rVV10 run on Ge2SbInTe5 (space group P3m1, #156), in the Ge2SbGaTe5 lattice finished: mean nearest-neighbour distance = 2.950 Å, average In-site bond length (3 nearest neighbors) = 2.904 Å
PET-OMat-S (machine-learned potential) run on Fe3CoB4 (space group Pc, #7) finished: formation enthalpy = -0.36 eV/atom
PET-MAD-S 1.6+D3(BJ) (machine-learned potential) run on ordered InSe0.5S0.5 (space group P-6m2, #187), +3% equibiaxial strain in (0001) finished: cell volume per atom = 28.9 A^3/atom
EAM (force field) run on CuAl5 (space group R-3c, #167) finished: elastic stiffness c44 = 27.40 GPa
WC run on Hf6BSnSi (space group P-6) finished: calculated bandgap = 0.00 eV
rev-vdW-DF2 run on SbBN2 (space group P3m1, #156), in the AlBN2 lattice finished: density of states within about 0.4 eV of the Fermi energy = 0.130 states/eV per atom
GGA-PBEsol run on yttrium monoaluminate (space group R3m, #160) (remark: doubtful) finished: m_e* = 0.71 mₑ
GGA-PBE run on Al6P5As (space group Pmm2) finished: hole effective mass (harmonic mean over directions) = 0.435 mₑ